[DFT-HSE06] F1 O1 Sr1 in C2/m: calculated minimum vertical band gap = 5.796 eV
[DFT-HSE06] As6 B1 Ga5 in Pmm2: calculated minimum vertical band gap = 1.403 eV
[vdW-DF2] PbSnSSe in R3m: calculated minimum vertical band gap = 0.651 eV
[DFT-PBEsol] Be6S5O in P31m, +1.6% biaxial strain in the (0001) plane, other dimensions held: calculated minimum vertical band gap = 3.747 eV
[r²SCAN+D4] B1 Cl2 K1 O3 Zn2 in R32: calculated minimum vertical band gap = 4.731 eV
[DFT-HSE06] Li5PS in P4/mmm: calculated minimum vertical band gap = 2.860 eV
[TASK] barium hexafluorozirconate (BaZrF6) in Fm-3m: calculated minimum vertical band gap = 8.899 eV
[rSCAN] ScInPbCl6 in P312: calculated minimum vertical band gap = 3.501 eV